{"formula": "half-Heusler ZrIrAs", "case": "temperature: 300, bands: hse06, carriers: holes, doping: 19", "xc": "AMSET (r²SCAN's bands fitted to HSE06's, with spin-orbit coupling)", "Seebeck coefficient with 10¹⁹ holes per cm³ at 300 K by AMSET [μV/K]": 271, "peak power factor with holes at 300 K by AMSET [μW/(cm K²)]": 40.6, "peak power factor with holes at 300 K by AMSET along the best axis [μW/(cm K²)]": 40.6, "ratio of the best axis's peak power factor with holes at 300 K by AMSET to the worst axis's at that doping": 1.0, "peak figure of merit with holes at 300 K for an assumed lattice": 0.69}
{"formula": "cinnabar mercuric telluride", "case": "temperature: 300, bands: hse06, carriers: holes, doping: 19", "xc": "AMSET without the carriers' screening of phonons (r²SCAN's bands fitted to HSE06's, with spin-orbit coupling)", "Seebeck coefficient with 10¹⁹ holes per cm³ at 300 K by AMSET [μV/K]": 368, "peak power factor with holes at 300 K by AMSET [μW/(cm K²)]": 6.9, "peak power factor with holes at 300 K by AMSET along the best axis [μW/(cm K²)]": 7.7, "ratio of the best axis's peak power factor with holes at 300 K by AMSET to the worst axis's at that doping": 1.5, "peak figure of merit with holes at 300 K for an assumed lattice": 0.18}
{"formula": "MgSb2", "sg": "I4122", "case": "temperature: 300, bands: hse06, carriers: holes, doping: 19", "xc": "AMSET without the carriers' screening of phonons (r²SCAN's bands fitted to HSE06's, with spin-orbit coupling)", "Seebeck coefficient with 10¹⁹ holes per cm³ at 300 K by AMSET [μV/K]": 308, "peak power factor with holes at 300 K by AMSET [μW/(cm K²)]": 38.8, "peak power factor with holes at 300 K by AMSET along the best axis [μW/(cm K²)]": 42.0, "ratio of the best axis's peak power factor with holes at 300 K by AMSET to the worst axis's at that doping": 1.3, "peak figure of merit with holes at 300 K for an assumed lattice": 0.67}
{"formula": "half-Heusler NbCoSn", "case": "temperature: 300, bands: hse06, carriers: holes, doping: 19", "xc": "AMSET without the carriers' screening of phonons (r²SCAN's bands fitted to HSE06's, with spin-orbit coupling)", "Seebeck coefficient with 10¹⁹ holes per cm³ at 300 K by AMSET [μV/K]": 452, "peak power factor with holes at 300 K by AMSET [μW/(cm K²)]": 122.5, "peak power factor with holes at 300 K by AMSET along the best axis [μW/(cm K²)]": 122.5, "ratio of the best axis's peak power factor with holes at 300 K by AMSET to the worst axis's at that doping": 1.0, "peak figure of merit with holes at 300 K for an assumed lattice": 1.31}
{"formula": "Ba3Bi4", "sg": "P213", "case": "temperature: 300, bands: hse06, carriers: holes, doping: 19", "xc": "AMSET without the carriers' screening of phonons (r²SCAN's bands fitted to HSE06's, with spin-orbit coupling)", "Seebeck coefficient with 10¹⁹ holes per cm³ at 300 K by AMSET [μV/K]": 281, "peak power factor with holes at 300 K by AMSET [μW/(cm K²)]": 8.9, "peak power factor with holes at 300 K by AMSET along the best axis [μW/(cm K²)]": 8.9, "ratio of the best axis's peak power factor with holes at 300 K by AMSET to the worst axis's at that doping": 1.0, "peak figure of merit with holes at 300 K for an assumed lattice": 0.22}
{"formula": "half-Heusler LuPdSb", "sg": "F-43m", "case": "temperature: 300, bands: hse06, carriers: holes, doping: 19", "xc": "AMSET without the carriers' screening of phonons (r²SCAN's bands fitted to HSE06's, with spin-orbit coupling)", "Seebeck coefficient with 10¹⁹ holes per cm³ at 300 K by AMSET [μV/K]": 179, "peak power factor with holes at 300 K by AMSET [μW/(cm K²)]": 25.3, "peak power factor with holes at 300 K by AMSET along the best axis [μW/(cm K²)]": 25.3, "ratio of the best axis's peak power factor with holes at 300 K by AMSET to the worst axis's at that doping": 1.0, "peak figure of merit with holes at 300 K for an assumed lattice": 0.51}
{"formula": "BaSrHgSn", "sg": "F-43m", "xc": "AMSET without the carriers' screening of phonons (r²SCAN's bands fitted to HSE06's, with spin-orbit coupling)", "Seebeck coefficient with 10¹⁹ holes per cm³ at 300 K by AMSET [μV/K]": 340, "rate at which polar phonons scatter holes in the pure crystal at 300 K [per ps]": 13.0, "share of polar phonons in the pure crystal's scattering of holes at 300 K [%]": 81}
{"formula": "Ag3Au3Ta2Te8", "sg": "R3m", "case": "temperature: 300, bands: hse06, carriers: holes, doping: 19", "xc": "AMSET without the carriers' screening of phonons (r²SCAN's bands fitted to HSE06's, with spin-orbit coupling)", "Seebeck coefficient with 10¹⁹ holes per cm³ at 300 K by AMSET [μV/K]": 262, "peak power factor with holes at 300 K by AMSET [μW/(cm K²)]": 13.3, "peak power factor with holes at 300 K by AMSET along the best axis [μW/(cm K²)]": 13.3, "ratio of the best axis's peak power factor with holes at 300 K by AMSET to the worst axis's at that doping": 1.0, "peak figure of merit with holes at 300 K for an assumed lattice": 0.32}
{"formula": "CuSbTe2", "sg": "Pnma", "case": "temperature: 300, bands: hse06, carriers: holes, doping: 19", "xc": "AMSET without the carriers' screening of phonons (r²SCAN's bands fitted to HSE06's, with spin-orbit coupling)", "Seebeck coefficient with 10¹⁹ holes per cm³ at 300 K by AMSET [μV/K]": 392, "peak power factor with holes at 300 K by AMSET [μW/(cm K²)]": 14.5, "peak power factor with holes at 300 K by AMSET along the best axis [μW/(cm K²)]": 29.3, "ratio of the best axis's peak power factor with holes at 300 K by AMSET to the worst axis's at that doping": 8.5, "peak figure of merit with holes at 300 K for an assumed lattice": 0.36}